## Pd2CoFe [P3m1]
v2-sregTM results
N(E) within ~0.2 eV of E_F: 1.020 states/eV per atom
average band velocity magnitude at E_F: 2.882 10⁵ m/s
spin polarization P close to the Fermi level: -66.78 %
max. atomic spin moment m_s: 2.854 μB

## MoNbS4 [R3m], at a pressure of 1.5 GPa
GFN1-xTB (tight binding) results
remark: doubtful: the average over energy may be far from the value at the Fermi level itself, and can even change the other way
N(E) within ~0.2 eV of E_F: 0.736 states/eV per atom

## GaInAs2 [R-3m], ε_biax = +1.5% in the (11-20) plane, all other strains zero
r2SCAN-L results
N(E) within ~0.2 eV of E_F: 0.584 states/eV per atom
average band velocity magnitude at E_F: 7.032 10⁵ m/s

## Au [Fm-3m], +1.2% uniaxial strain along [110]
HSEsol results
N(E) within ~0.2 eV of E_F: 0.232 states/eV per atom
average band velocity magnitude at E_F: 16.48 10⁵ m/s

## Al2CoMn [P4/mmm]
r2SCAN results
N(E) within ~0.2 eV of E_F: 0.531 states/eV per atom
average band velocity magnitude at E_F: 4.523 10⁵ m/s
spin polarization P close to the Fermi level: -11.77 %
max. atomic spin moment m_s: 3.075 μB

## A15 Cr3Ru [Pm-3n]
WC results
remark: doubtful: the average over energy may be far from the value at the Fermi level itself, and can even change the other way
N(E) within ~0.2 eV of E_F: 1.460 states/eV per atom

## NbSi [Cmmm]
r2SCAN results
N(E) within ~0.2 eV of E_F: 0.477 states/eV per atom
average band velocity magnitude at E_F: 7.914 10⁵ m/s

## fcc Ir [Fm-3m], -3% biaxial strain in the (110) plane
rMS-RPBEl results
N(E) within ~0.2 eV of E_F: 0.829 states/eV per atom
average band velocity magnitude at E_F: 8.361 10⁵ m/s
strain-induced change in total energy: 72.83 meV atom⁻¹
mean in-plane normal stress in the tension-positive convention: -29.02 GPa

## AgNi4Ca2Sb3 [P-4m2]
HSE06 results
N(E) within ~0.2 eV of E_F: 0.384 states/eV per atom

## Er2SbSe [R-3m], on the lattice of Sc2SbSe
PBEsol results
N(E) within ~0.2 eV of E_F: 3.130 states/eV per atom
average band velocity magnitude at E_F: 0.585 10⁵ m/s
spin polarization P close to the Fermi level: -94.60 %
max. atomic spin moment m_s: 2.531 μB

## Al5Cu2Ru3 [P2/m]
v2-sregTM results
N(E) within ~0.2 eV of E_F: 0.257 states/eV per atom

## Al5NbW2 [I4/mmm], in the unit cell of Ti2NbAl5
HSE06 results
N(E) within ~0.2 eV of E_F: 0.388 states/eV per atom